[r²SCAN] chlorine at the Σ3 (110) twist boundary in body-centered cubic molybdenum, most stable site, one solute atom per 0.84 nm²: minimum Cl-Mo distance from the solute = 2.44 Å, net Bader charge of the Cl solute = -0.80 e, volume of the Voronoi polyhedron around the Cl solute = 15.9 Å3